antiparallel bilayer of H-WTe2 on GaS midway between AbbA BaB and AbbA CbC stacking, stacking sequence read from the bottom up, capital letters denote anions, lattice-matched by strain by rev-vdW-DF2 (remark: not checked against measurements) -> potential step (top vacuum minus bottom vacuum) 13.5 mV
4H-SiC in P63mc, Re on Si's site, 4H polytype, hexagonal (h) Si site, charge +1, 2 unpaired electrons, no free-carrier scattering, 1e20 defects/cm³, averaged over directions by r²SCAN + T-matrix and Boltzmann transport (remark: this method missed its lab check on dopants that give free carriers; the defect's scattering is probably a little low; leaves out scattering by the defect's spin or reorientation) -> lattice thermal conductivity κ_L at room temperature including only the force-constant perturbation of the defect 315 W/m-K
amorphous In-Ga oxide (In:Ga = 1:5), Ga atom (bonded to 4 O; 3.69 Å from the defect) at an O vacancy (charge 0; the missing O was bonded to 1 In and 2 Ga; nearest metals Ga at 1.6 Å, Ga at 2.1 Å, In at 2.2 Å, Ga at 3.0 Å and Ga at 3.3 Å) by LAK on r²SCAN geometries (remark: such values missed their lab check; a learned potential made the glass; the sign means little, as η is near 1) -> ⁷¹Ga quadrupole coupling C_Q (eQV_zz/h) 20.7 MHz
monoclinic HfO2(001) on amorphous SiO2, Hf atom (bonded to 6 O at 1.90 to 2.24 Å and 1 H at 1.94 Å; bonded to the added H; 1.6 Å into the monoclinic HfO2 from the interface) at interstitial H (charge -1; 0.4 Å into the monoclinic HfO2 from the interface) in a stack by HSE06 ΔSCF (remark: atoms' shifts narrowly missed their lab check; one small model of the interface; the frozen core made Hf's shifts 21% too large in test molecules) -> Hf 4f core-level shift relative to the same atom in the defect-free structure -0.80 eV
Si(110), with one F on each top Si atom, etch step (*Si)(*SiF)2SiF + F(g) → Si-F-Si, with the radical bridging the two atoms whose bond has parted (F• breaking the Si-Si chain bond), 1.25 nm² cell by r²SCAN+rVV10 (remark: a structure isn't fully relaxed) -> ΔZPE of reaction (separated reactants → product) 0.05 eV
the gas-phase protolysis InF3 + CH3CH(CH3)OH → In(CH3CH(CH3)O)F2 + HF by ωB97X-D3(BJ) -> length of the reacting In–F bond in the first reactant 1.92 Å, Mayer bond order of the reacting In-F bond in the first reactant 0.91, Hirshfeld charge of In in the first reactant 0.99 e, length of the reacting H–O bond in the second reactant 0.96 Å, Mayer bond order of the reacting H-O bond in the second reactant 0.98
amorphous In-Ga-O with In:Ga = 3:1, O atom (neighbours Ga at 1.85 Å (which has 4 O), Ga at 1.88 Å (5 O), In at 2.30 Å (6 O), In at 2.44 Å (6 O)), defect-free quenched configuration #8, spectral broadening 1 eV, measured ZnO peak used as the energy calibration standard by r²SCAN with a full core hole (remark: not checked against measurements; a learned potential made the glass) -> O K-edge σ_abs at peak 1 of 4 1.25 Mb, oxygen K-edge photoabsorption cross section at peak 2 of 4 0.73 Mb, absolute height of the 3rd of 4 oxygen K-edge absorption peaks 0.86 Mb, peak absorption cross section σ_peak at the oxygen K edge (4th peak out of 4) 0.38 Mb
α-cristobalite SiO2(101) with 4.9 single silanols per nm², band of the Si-O stretch of OH bonded to Hf and Si (one mode per cell) at the reacting site after the step O-HfCl3* + H2S → O-HfCl2(SH)* + HCl (earlier: HfCl4 binds at O-H and loses Cl as HCl), 1.6 nm² cell by PBEsol (remark: the product may have lower forms) -> mean bond distance of the stretching bonds 1.686 Å
the aqueous equilibrium [Y(C4H4O6)(H2O)5]⁺ ⇌ [Y(C4H3O6)(H2O)5] + H⁺, ligand, in any protonation state: L-tartrate by r²SCAN-D4/SMD//B3LYP-D4 with 12 explicit outer waters (remark: the same calculation in ωB97M-V/SMD missed its lab check; the method's mean absolute error on like measurements is 2.6 log units) -> −log K_a at 25 °C 5.3
diffusion of the pair of substitutional S and a vacancy on Ru sites along the Σ5 (310)[001] symmetric tilt grain boundary in CsCl-type RuAl by RPBE (remark: not checked against measurements; may depend on the cell's width; the defect's lowest form includes an antisite, and might come apart) -> ΔE_seg (reference: same defect in bulk RuAl, negative = segregation favored) -2.49 eV
O_i in a-In-Ga-Zn-O (In:Ga:Zn = 4:1:1), at a site where it rests at charge 0 as a peroxide ion, with O bonded to In at 2.32 Å, In at 2.35 Å, Zn at 2.49 Å, and O bonded to In at 2.24 Å, In at 2.27 Å, In at 2.62 Å by HSE06 (relaxed in HSE06) (remark: a learned potential made the glass; not checked against measurements, and a related check on crystals missed; one site in one model; includes a lasting rearrangement of the glass) -> trap depth E_c − E_t (-/2-) 1.21 eV, trap level E_t − E_v (-/2-) 1.13 eV
bare β-Si3N4 (0001) surface, F atom (in C2F3; bonded to C; F-C 1.37 Å; one of 2 alike) of reacted hexafluorobutadiene (split into C2F3 (on N and Si), C2F2 (on N and Si) and F (on Si)), adsorbate coverage of 0.67 per nm² by r²SCAN ΔSCF on r²SCAN+rVV10 geometries (remark: its lab check passed, but had no case like this; the surface is metastable, as it has a lower form; other products may be lower; less sure, as electrons probably drifted into a level that the hole pulls down) -> F 1s BE (vs. E_vac of the adsorbate-free surface, one-point calibration to experiment) 692.09 eV